DFT results

LDA predicts that Sn7Ge [P-43m] (+0.75% biaxial strain in the (110) plane) has a V/N of 31.9 A^3/atom.